DFT results

| Compound | Symmetry | System | Method | Remark | Surface energy γ [J/m^2] | lab value |
|---|---|---|---|---|---|---|
| L10 NiCu | P4/mmm | (110) surface, 6.9 Å film | r2SCAN meta-GGA | - | 2.2 | - |
| NiAl | R-3m | (11-20) surface, 4.1 Å film | MACE-MPA-0 (machine-learned potential) | - | 1.6 | - |
| (11-20) MgZnSSe surface | P3m1, No. 156 | 4.0 Å film | MACE-MPA-0+D3(BJ) (machine-learned potential) | - | 0.5 | - |
| (100) La3Sn7 surface | Cmmm, No. 65 | 9.1 Å film | DFT-LDA | - | 0.9 | - |
| aluminum oxide (Al2O3) | R3m, No. 160 | (11-20) surface, 7.5 Å film | GGA-PBEsol | - | 1.7 | Al2O3 (phase not stated): mean surface energy = 0.905 J/m² (polycrystal) |
| hafnium orthosilicate (HfSiO4) | Cmmm, No. 65 | (010) surface, 13.0 Å film | revTPSS | doubtful: it includes the strain energy of another functional's geometry | 1.3 | - |
| (010) Cs3OCl surface | Pnma, No. 62 | 6.7 Å film | MACE-MPA-0 (machine-learned potential) | - | 0.2 | - |
| (001) MgHf2O5 surface | Cmcm, No. 63 | 10.5 Å film | r2SCAN meta-GGA | doubtful: it includes the strain energy of another functional's geometry | 1.9 | - |